Compound, Symmetry, Theory, Formation enthalpy [eV per atom]
GdPtAs, P63/mmc, DFT-r2SCAN, -1.4